First-principles data

Crystal	System	Theory	Remark	Bond dissociation enthalpy at 298 K [kJ/mol]
gas-phase reaction AlCl2(hmds) → AlCl2 + hmds	hmds: bis(trimethylsilyl)amido	CCSD(T)//PBE0-D3(BJ)	not checked against measurements	474.6